The reaction [C2H3O2]* + Ru(dmbd)(CO)3 → [C2H3O2]Ru(dmbd)(CO)2* + CO (Ru(dmbd)(CO)3 = tricarbonyl(2,3-dimethylbutadiene)ruthenium) at a full inhibitor layer of acetic acid (bound by AcOH → C2H3O2* + ½ H2; 7.6 per nm²) on clean (0001) surface of ruthenium (1.57 nm² supercell, gas pressure 10 Pa) was studied in transition-state theory on rev-vdW-DF2//r2SCAN+rVV10 (remark: not checked against measurements; an unconfirmed saddle; with estimated vibrations), where its log10 of the net rate per site in s⁻¹ at 150 °C, ignoring competing reactions equals -27.8, its log10 of the net rate per site in s⁻¹ at 250 °C, ignoring competing reactions equals -23.0 and its log10 of the net rate per site in s⁻¹ at 350 °C, ignoring competing reactions equals -19.7. the second transition state in the aqueous oxidation of the Si-H bond of Si(GeH3)3-H (a cluster model of SiGe) by HO2⁻ (3 further explicit waters, etchant at 1 mol/L, multistep oxidation; at this point: H-O forms, Si-H breaks and O-O breaks) was studied in B3LYP-D4/C-PCM, where its d(Si–H) for the bond to the leaving group equals 1.583 Å and its imaginary frequency magnitude equals 682 cm^-1. Within B2GP-PLYP-D3(BJ)//ωB97X-D3(BJ), the unimolecular decomposition of InFI(g) to InI(g) and F(g) (remark: not checked against measurements) is found to have a D_0 of 2.78 eV. A vacancy on the scandium sublattice (V(Sc)) in Al2Sc (Fd-3m) was studied in PBEsol + dilute-defect thermodynamics with r2SCAN vibrations (remark: the same calculation in r2SCAN missed its lab check on diffusion in compounds), where its log10 of the equilibrium defect site fraction (per lattice site) at 400 °C, on-stoichiometry equals -15.3, its lg c_d at thermal equilibrium, 400 °C, +0.2 at.% Al off stoichiometry, c_d per lattice site equals -10.7 and its lg c_d at thermal equilibrium, 400 °C, +0.2 at.% Sc off stoichiometry, c_d per lattice site equals -19.9. the gas-phase dissociation Hf(NH2)2(NMe2)2 → Hf(NH2)(NMe2)2 + NH2 was studied in ωB97M-V//ωB97X-D3(BJ) (remark: not checked against measurements), where its D_0 equals 4.65 eV. The reaction Si-CH3 + HF → Si-F + CH4 of one molecule with one Si-CH3 bond in carbon-doped oxide (SiCOH) with two CH3 for every three Si (amorphous Si27C18O45H54 model) (1.83 Å bond selected for a low-energy activated complex, first shell of 3 O and 1 C for the attacked Si, 3 H and 1 Si for the leaving C, Si–C–neighbor angles 110°, 111°, 113°) was studied in transition-state theory on r2SCAN+rVV10 (remark: not checked against measurements; the glass is a bond-switching model; may be several orders of magnitude too high; no tunnelling or back reaction), where its log10(k/s⁻¹) at 25 °C, with the molecule already next to the bond equals -15.1 and its decadic logarithm of the rate in s⁻¹, normalised per bond, with the dissolved molecules in equilibrium with 1 bar of gas at 25 °C equals -15.2. Within detailed balance with unit sticking on optB88-vdW//rev-vdW-DF2, an Al(C2H5)F2 adsorbate on γ-phase TiAl(110) with Al termination (remark: the same calculation in rev-vdW-DF2 missed its lab check on binding energies) is found to have a log₁₀ of the desorption rate coefficient in s⁻¹ at 200 °C of -2.8, a log₁₀ of the desorption rate coefficient in s⁻¹ at 300 °C of 0.8 and a log₁₀ of the desorption rate coefficient in s⁻¹ at 400 °C of 3.3. the reaction Ni(dmap)2* + H* → Ni(dmap)* + Hdmap* on Ni/Si-terminated NiSi(111) (Hdmap: 1-dimethylamino-2-propanol, dmap: 1-dimethylamino-2-propoxide) was studied in harmonic transition-state theory on r2SCAN+rVV10//rev-vdW-DF2 (remark: the same calculation in rev-vdW-DF2 missed its lab check on barriers; the saddle is only one stage's, and another may be higher; DFT didn't follow the whole path), where its log₁₀(k_1/s⁻¹), forward step, per site with θ = 1 for each adsorbed reactant, T = 200 °C equals -1.6, its log₁₀(k_1/s⁻¹), forward step, per site with θ = 1 for each adsorbed reactant, T = 300 °C equals 1.1, its log₁₀(k_1/s⁻¹), forward step, per site with θ = 1 for each adsorbed reactant, T = 400 °C equals 2.9 and its log10 of the reverse rate constant in s⁻¹ at 300 °C, per site at unit coverages equals -13.4. Within HSE06-D3(BJ)//r2SCAN+rVV10, the etch step (*N)2(*NH)SiF + H2O(g) → (*N)2SiF(OH)···*NH2 (H2O adding across the Si-N back bond (to *NH); biaxially strained by -4%) on β-Si3N4(0001) with NH2 and NH coverages of 6.0 and 6.0 nm⁻² (supercell cross-section 1.38 nm²) is found to have a theoretical HOMO–LUMO gap of the thin slab before the step, including surface states of 4.19 eV, a slab HOMO energy vs. vacuum before the reaction step of -4.89 eV, a slab LUMO energy vs. vacuum before the reaction step of -0.70 eV, a theoretical band gap of the thin slab at the transition state, including surface states of 4.19 eV and a theoretical HOMO–LUMO gap of the thin slab with the reaction products adsorbed, including surface states of 4.13 eV. The initial uptake of MoOF4 after the inhibitor acetylacetone (enol) (100 Pa; a full layer wherever it stays) on pristine Mo(110) compared with an amorphous Si3N4 surface carrying 4.3 NH2 and 4.3 NH groups per nm² (precursor pressure of 10 Pa) was studied in transition-state theory on rev-vdW-DF2//r2SCAN+rVV10 (no better than guessing on published processes) (remark: this method missed its lab check on sticking probabilities; first steps on ideal surfaces, not a film's selectivity; one patch of a glass that a learned potential made; the limits are for a further step that takes 1 s or no time; the slab has a lower form; this approach missed its lab check on selectivity; uptake on Mo(110) is rough), where its lower bound on log10 of the ratio of uptake rates, Mo(110) to Si3N4, at 250 °C equals -13.6, its lower bound on log10 of the ratio of uptake rates, Mo(110) to Si3N4, at 400 °C equals -14.3, its lower bound on log10 of the ratio of uptake rates, Mo(110) to Si3N4, at 550 °C equals -14.7, its log10(uptake rate on Mo(110) / uptake rate on Si3N4) at 250 °C, upper limit equals -7.2, its log10(uptake rate on Mo(110) / uptake rate on Si3N4) at 400 °C, upper limit equals -6.5 and its log10(uptake rate on Mo(110) / uptake rate on Si3N4) at 550 °C, upper limit equals -5.8. the surface reaction N2H4* → NH2NH* + H* over Rh(111) in the presence of 1.3 adsorbed acac groups per nm² (1.57 nm² cell, acac: acetylacetonate) was studied in r2SCAN+rVV10//rev-vdW-DF2 (remark: the same calculation in rev-vdW-DF2 missed its lab check on clean surfaces' barriers; any barrier to entering the layer is left out; the slab's lower magnetic state isn't used), where its apparent activation barrier, referenced to the gas-phase reactant equals -0.99 eV. Within DFT (PBEsol), a 6-atom Bi cluster on graphene (lowest form found, unreacted with the surface) (remark: the same calculation in r2SCAN+rVV10 missed its lab check) is found to have a binding energy per atom relative to isolated adatoms (positive = bound) of 2.35 eV, an E_(N−1) + E_1 − E_N (adsorbed clusters and isolated adatom) of 2.93 eV, an average energy per atom needed to remove all atoms of the cluster from the surface to vacuum as free atoms of 2.39 eV, a fragmentation energy into adsorbed clusters of 4 and 2 atoms of 1.48 eV and a fragmentation energy into adsorbed clusters of 3 and 3 atoms of 3.02 eV. The reaction 1/2 Cl2(g) → Cl(surface) on initially bare Ag(100), after adsorbing 3.0 Cl per nm² (1.33 nm² cell) was studied in r2SCAN+rVV10 (remark: this method missed its lab check), where its integral reaction energy at this coverage, averaged from zero coverage equals -2.18 eV and its mean reaction energy between 0.8 nm⁻² and this coverage equals -2.18 eV. the surface step CCHCHCHCHCC* + O* → CCCHCHCHCC* + OH* on the (110) face of molybdenum was studied in r2SCAN+rVV10//rev-vdW-DF2 (remark: not checked against measurements), where its reaction energy relative to isolated adsorbed species, without coadsorbate interactions equals 0.95 eV. Within B2GP-PLYP-D3(BJ)//ωB97X-D3(BJ), the electron-induced loss of a singly charged chlorine cation from gas-phase ReO2Cl2 leaving neutral ReO2Cl and 2 free electrons (remark: not checked against measurements) is found to have a minimum energy thermochemically required for the reaction at 0 K of 16.11 eV. Within RPBE//rev-vdW-DF2, the fragmentation of surface-bound Mo(NH2)I3 into surface-bound MoI3 and NH2 on the (001) face of beta-Mo2N terminated by molybdenum and nitrogen (remark: this method puts whole depositions too far uphill; the program warned about an electronic state; close to its periodic image, so may depend on the cell's size) is found to have a reaction energy relative to isolated adsorbed species, without coadsorbate interactions of 0.76 eV. CH3CCH2(a) → CH3CCH(a) + H(a) on the Al-terminated (110) face of Al3Ti was studied in harmonic transition-state theory on optB88-vdW//rev-vdW-DF2 (remark: the same calculation in rev-vdW-DF2 missed its lab check on barriers), where its log10 of the forward rate constant in s⁻¹ at 200 °C equals 8.7, its log10 of the forward rate constant in s⁻¹ at 300 °C equals 9.4, its log10 of the forward rate constant in s⁻¹ at 400 °C equals 9.9 and its log10 of the reverse rate constant in s⁻¹ at 300 °C, per site at unit coverages equals 7.5. Within r2SCAN-D4//ωB97X-D3(BJ), the gas-phase dissociative ionization e⁻ + GeF4(OMe2) → GeF3(OMe2)⁺ + F + 2 e⁻ (remark: not checked against measurements) is found to have a minimum energy thermochemically required for the reaction at 0 K of 12.28 eV. Within DFT (PBEsol), a freestanding 0.64 nm (10-10) film of Co (cobalt) (P6_3/mmc) (6-atomic-layer slab, Co termination on both sides, each cut 0.71 Å above the adjacent layer, 300 K, current ∥ [1-210]) (remark: not checked against measurements) is found to have a ballistic Landauer conductance per unit width at μ − E_F = -0.2 eV of 11.0 G₀/nm, a ballistic Landauer conductance per unit width at μ − E_F = -0.1 eV of 10.7 G₀/nm, a ballistic Landauer conductance per unit width at μ − E_F = +0.1 eV of 10.3 G₀/nm and a ballistic Landauer conductance per unit width at μ − E_F = +0.2 eV of 11.8 G₀/nm. perovskite-phase SrTiO3 with Ca occupying 4 of the Sr sites in 8 formula units ((001)-oriented film, -1% biaxial epitaxial strain, one SQS supercell, Pm symmetry, a_pc ≤ b_pc) was studied in DFT-LDA (remark: not checked against measurements; the perovskite cell's tilts and polarity may come from its cation order; for one orientation of the dopants; the cell is polar, so this may be a frozen ferroelectric's response; omits the quantum motion that keeps real SrTiO3 non-polar; includes local shifts around the defects), where its ionic polarisation (point-charge model, formal valences) equals 15.0 μC cm⁻². Within RPBE on rescaled r2SCAN geometries, an unsupported Ø 0.99 nm nanowire with [111] axial orientation, made of Au (gold) (Fm-3m) (periodic cell of 31 atoms, current parallel to the wire, at 300 K) (remark: not checked against measurements) is found to have a conductance in the ballistic limit (Fermi energy shifted by -0.2 eV) of 3.79 G₀, a conductance in the ballistic limit (Fermi energy shifted by -0.1 eV) of 6.69 G₀, a conductance in the ballistic limit (Fermi energy shifted by +0.1 eV) of 6.32 G₀ and a conductance in the ballistic limit (Fermi energy shifted by +0.2 eV) of 5.99 G₀. Within RPBE//r2SCAN+rVV10, the reaction O-Hf(C5H5)2Cl* + H2O → O-Hf(C5H5)2(OH)* + HCl (co-reactant's ligand exchange; following O-H* + HfCp2Cl2 → O-Hf(C5H5)2Cl* + HCl; the grafted Hf is bonded to one O of the surface) on silanol-terminated SiO2(101) in the α-cristobalite structure, α_OH = 4.9 OH/nm² (single silanols only) (periodic surface cell, 1.63 nm²) (remark: not checked against measurements) is found to have an adsorption energy of the reactant before it reacts (negative values mean binding) of -0.30 eV, a reaction energy with both reactants and products at infinite separation of 0.52 eV, a reaction energy from separated reactants to adsorbed products, before desorption of 0.72 eV and a desorption energy of the gas-phase product of -0.19 eV. SrTl (Pm-3m) (relaxed using the r2SCAN functional) was studied in r2SCAN + SOC + Boltzmann transport with a constant mean free path (remark: not checked against measurements), where its three-axis average of the transverse orbital MR at a field-mean free path product of 100 T nm equals 0.64 %, its three-axis average of the transverse orbital MR at a field-mean free path product of 1000 T nm equals 24 %, its longitudinal Lorentz-force magnetoresistance Δρ/ρ_0 (three-axis mean, B × mean free path = 100 T nm) equals 0.16 % and its longitudinal Lorentz-force magnetoresistance Δρ/ρ_0 (three-axis mean, B × mean free path = 1000 T nm) equals 2.7 %. the gas-phase reaction In(OiPr)3 → InH(OiPr)2 + Me2CO was studied in ωB97M-V//PBE0-D3(BJ) (remark: not checked against measurements), where its enthalpy of reaction at 298 K equals 68.5 kJ mol⁻¹, its Gibbs free energy of reaction at 298 K and 1 bar equals 6 kJ mol⁻¹, its Gibbs free energy of reaction at 500 K and 1 bar equals -39 kJ mol⁻¹ and its Gibbs free energy of reaction at 700 K and 1 bar equals -83 kJ mol⁻¹.